First-principles data

| crystal | space group | case | functional | remark | smallest-magnitude principal value of the ¹¹⁹Sn hyperfine tensor [MHz] | A(¹¹⁹Sn) principal value (middle in magnitude) [MHz] | largest-magnitude ¹¹⁹Sn A-tensor principal component [MHz] |
|---|---|---|---|---|---|---|---|
| C | No. 227 | Mg–Sn defect pair (Mg_C–Sn_C), charge +2, spin 1, about C3v symmetry, nucleus: Sn with 6 C at 2.01 to 2.29 Å and 1 Mg at 2.25 Å, part of the defect, 2.01 Å from the atom with the most spin | HSE06 | probably depends on the cell's size; the isotropic part lacks core polarization | 870 | 870 | 926 |